Computed values

Ga-Zn-O in the amorphous phase (Ga:Zn at. ratio 5:1), Ga atom (bonded to 5 O; 3.23 Å from the defect) at an O vacancy with one H 2.2 Å away (charge -1; as H on metal; the missing O was bonded to 2 Ga and 1 Zn; the metals nearest to the vacant site are Ga at 1.4 Å, Ga at 1.6 Å, Zn at 2.4 Å, Ga at 2.7 Å and Zn at 3.1 Å)
functional: r²SCAN
remark: such values missed their lab check; a learned potential made the glass; metals trap two of the electrons
⁷¹Ga quadrupole coupling C_Q (eQV_zz/h): 14.0 MHz
asymmetry parameter η of the electric field gradient tensor: 0.29

a-InGaZnO (In:Ga:Zn = 1:4:1), Ga atom (bonded to 6 O; 3.02 Å from the defect) at interstitial H (charge +1; as a hydroxyl; nearest metals Ga at 2.3 Å, Ga at 2.4 Å, Ga at 2.7 Å, Ga at 3.0 Å and Ga at 3.0 Å)
functional: r²SCAN
remark: such values missed their lab check; a learned potential made the glass
⁷¹Ga quadrupole coupling C_Q (eQV_zz/h): -25.0 MHz
asymmetry parameter η of the electric field gradient tensor: 0.12

Ga-Zn-O in the amorphous phase (Ga:Zn at. ratio 2:1), Ga atom (bonded to 5 O; to 4 O without the defect; 3.92 Å from the defect) at an O vacancy with one H 2.5 Å away (charge -1; as H on metal; the missing O was bonded to 2 Ga and 2 Zn; the metals nearest to the vacant site are Zn at 1.6 Å, Ga at 2.1 Å, Ga at 2.2 Å, Zn at 2.4 Å and Ga at 3.6 Å)
functional: r²SCAN
remark: such values missed their lab check; a learned potential made the glass; metals trap two of the electrons
⁷¹Ga quadrupole coupling C_Q (eQV_zz/h): 13.0 MHz
asymmetry parameter η of the electric field gradient tensor: 0.88

a-InGaZnO (In:Ga:Zn = 1:1:2), Ga atom (with a share of the trapped electrons; neighbours O at 1.86, 1.89 and 1.94 Å; nearest metal Ga at 2.48 Å; 1.39 Å from the defect) at an O vacancy with one H 2.1 Å away (charge -1; as H on metal; the missing O was bonded to 2 Ga and 1 Zn; the metals nearest to the vacant site are Ga at 1.4 Å, Ga at 1.4 Å, Zn at 2.1 Å, In at 3.1 Å and Zn at 3.1 Å)
functional: HSE06 on r2SCAN geometries
remark: such values missed their lab check; a learned potential made the glass; metals trap two of the electrons, and in HSE06 such forms are almost never as stable as charge +1
⁷¹Ga quadrupole coupling C_Q (eQV_zz/h): -21.1 MHz
asymmetry parameter η of the electric field gradient tensor: 0.28